First-principles data

La(CN2)Br (space group P21/m)
functional: r²SCAN
nearest neighbours (C–N): 1.21 Å
nearest neighbours (La–N): 2.58 Å
nearest neighbours (C–Br): 3.18 Å

TmCoIn₅ (space group P4/mmm)
functional: r²SCAN
nearest neighbours (Co–In): 2.68 Å
nearest neighbours (In–In): 2.87 Å
nearest neighbours (Tm–In): 3.20 Å

CsPuSnSe₃ (space group P2₁/m)
functional: r2SCAN+rVV10
nearest neighbours (Sn–Se): 2.63 Å
nearest neighbours (Pu–Se): 2.88 Å
nearest neighbours (Cs–Se): 3.59 Å

Hf₃VRu₂ (space group P4/mmm)
functional: r²SCAN
nearest neighbours (Hf–Ru): 2.80 Å
nearest neighbours (Hf–V): 2.88 Å

BaRhInSn (space group R3m)
functional: r²SCAN
nearest neighbours (Rh–Sn): 2.73 Å
nearest neighbours (Rh–In): 2.81 Å
nearest neighbours (Ba–Rh): 3.28 Å

BaCa₄Mg₅ (space group P4/mmm)
functional: r²SCAN
nearest neighbours (Ca–Mg): 3.42 Å
nearest neighbours (Ba–Mg): 3.78 Å

La₄PtAg (space group F4̄3m)
functional: r²SCAN
nearest neighbours (La–Pt): 2.98 Å
nearest neighbours (Ag–Ag): 3.29 Å
nearest neighbours (La–Ag): 3.42 Å

TaIr₅Ga₄ (space group P4/mmm)
functional: r²SCAN
nearest neighbours (Ir–Ga): 2.60 Å
nearest neighbours (Ta–Ir): 2.82 Å

CsCl-type LaHg
functional: r²SCAN
nearest neighbours (La–Hg): 3.37 Å

Li₃BaReN₃ (space group R3̄)
functional: r²SCAN
nearest neighbours (Re–N): 1.87 Å
nearest neighbours (Li–N): 2.07 Å
nearest neighbours (Ba–N): 2.82 Å

Ra₄LuIr₃O₁₂ (space group R3̄m)
functional: r²SCAN
nearest neighbours (Ir–O): 1.97 Å
nearest neighbours (Lu–O): 2.19 Å
nearest neighbours (Ra–O): 2.94 Å

Co₄PtGa₅ (space group P4/mmm)
functional: r²SCAN
nearest neighbours (Co–Ga): 2.46 Å
nearest neighbours (Pt–Ga): 2.67 Å

Ti₂PdAu₂ (space group Cmcm)
functional: r²SCAN
nearest neighbours (Ti–Pd): 2.74 Å
nearest neighbours (Ti–Au): 2.77 Å

Eu₂Ni₂Br (space group P6̄m2)
functional: r²SCAN
nearest neighbours (Ni–Ni): 2.32 Å
nearest neighbours (Eu–Ni): 3.01 Å
nearest neighbours (Eu–Br): 3.27 Å

Na₂HfGe₂O₇ (space group P1̄)
functional: r²SCAN
nearest neighbours (Ge–O): 1.72 Å
nearest neighbours (Hf–O): 2.03 Å
nearest neighbours (Na–O): 2.32 Å

K₂EuTa₂O₇ (space group I4/mmm)
functional: r²SCAN
nearest neighbours (Ta–O): 1.85 Å
nearest neighbours (K–O): 2.72 Å
nearest neighbours (Eu–O): 2.74 Å

K₂LiAlBi₂ (space group Ibam)
functional: r2SCAN+rVV10
nearest neighbours (Al–Bi): 2.82 Å
nearest neighbours (Li–Bi): 2.97 Å
nearest neighbours (K–Bi): 3.55 Å

Sr₂EuCu₂GaO₇ (space group Ima2)
functional: r2SCAN+U
nearest neighbours (Ga–O): 1.83 Å
nearest neighbours (Cu–O): 1.93 Å
nearest neighbours (Eu–O): 2.42 Å
nearest neighbours (Sr–O): 2.46 Å

Ca2MgPt3 (space group R-3m)
functional: r²SCAN
nearest neighbours (Mg–Pt): 2.64 Å
nearest neighbours (Ca–Pt): 3.08 Å

CrPa(PO4)2 (space group C2/m)
functional: r2SCAN+U
nearest neighbours (P–O): 1.51 Å
nearest neighbours (Cr–O): 2.06 Å
nearest neighbours (Pa–O): 2.23 Å

Ba₃Sb₂O₈ (space group R3̄m)
functional: r²SCAN
nearest neighbours (Sb–O): 1.87 Å
nearest neighbours (Ba–O): 2.54 Å

KNa₂TlCl₆ (space group R3)
functional: r2SCAN+rVV10
nearest neighbours (Tl–Cl): 2.60 Å
nearest neighbours (Na–Cl): 2.71 Å
nearest neighbours (K–Cl): 2.99 Å

La5Co2Ni (space group I4/mcm)
functional: r²SCAN
nearest neighbours (Co–Co): 2.21 Å
nearest neighbours (La–Co): 2.98 Å
nearest neighbours (La–Ni): 3.13 Å

TiPd₂Cu (space group Pmmn)
functional: r²SCAN
nearest neighbours (Ti–Pd): 2.62 Å
nearest neighbours (Pd–Cu): 2.68 Å

C₁₁H₁₃NO₃S (space group P1̄)
functional: r2SCAN+rVV10
nearest neighbours (C–H): 1.08 Å
nearest neighbours (C–O): 1.22 Å
nearest neighbours (C–C): 1.38 Å
nearest neighbours (C–N): 1.38 Å
nearest neighbours (O–S): 1.44 Å

Rb3PuCl6 (space group P21/c)
functional: r2SCAN+rVV10
nearest neighbours (Pu–Cl): 2.71 Å
nearest neighbours (Rb–Cl): 3.18 Å

NaHg2AlF8 (space group C2/m)
functional: r²SCAN
nearest neighbours (Al–F): 1.80 Å
nearest neighbours (Na–F): 2.16 Å
nearest neighbours (Hg–F): 2.21 Å

Ca₃Ni₇In₂ (space group R3̄m)
functional: r²SCAN
nearest neighbours (Ni–Ni): 2.43 Å
nearest neighbours (Ni–In): 2.59 Å
nearest neighbours (Ca–Ni): 2.95 Å
nearest neighbours (Ca–In): 3.06 Å

K₂AgRuBr₆ (space group R3̄m)
functional: r2SCAN+rVV10
nearest neighbours (Ru–Br): 2.52 Å
nearest neighbours (Ag–Br): 2.76 Å
nearest neighbours (K–Br): 3.48 Å

Ba₆Gd₂W₃O₁₈ (space group R3̄m)
functional: r²SCAN
nearest neighbours (W–O): 1.84 Å
nearest neighbours (Gd–O): 2.21 Å
nearest neighbours (Ba–O): 2.74 Å

RhAgZn₆ (space group Pmm2)
functional: r²SCAN
nearest neighbours (Zn–Zn): 2.55 Å
nearest neighbours (Rh–Zn): 2.62 Å
nearest neighbours (Ag–Zn): 2.68 Å

Y₂GaAlGe (space group Pmmn)
functional: r²SCAN
nearest neighbours (Al–Ge): 2.48 Å
nearest neighbours (Ga–Al): 2.52 Å
nearest neighbours (Y–Ge): 2.95 Å